First-principles data

DFT-r2SCAN predicts that an In atom (bonded to 4 O; to 5 O without the defect; 3.48 Å from the defect) at interstitial H (charge +1; as a hydroxyl; nearest metals Zn at 2.6 Å, In at 2.7 Å, In at 2.8 Å, Ga at 3.2 Å and Ga at 3.2 Å) in amorphous InGaZnO4 of low density (5.53 g/cm³) (remark: such values missed their lab check, which had only other elements; a learned potential made the glass; includes a lasting rearrangement of the glass) has a ¹¹⁵In nuclear quadrupole coupling constant (C_Q) of -279 MHz and a ηQ of 0.66.